r²SCAN run on BaZnAl2 [#166] finished: abs(CQ) for Zn = 11.7 MHz, highest Zn NQR frequency = 3.50 MHz, EFG tensor eigenvalue Vzz for Al = 0.05 ×10²¹ V/m², quadrupole asymmetry parameter for aluminum = 0.00, abs(CQ) for Al = 0.165 MHz, highest Al NQR frequency = 0.049 MHz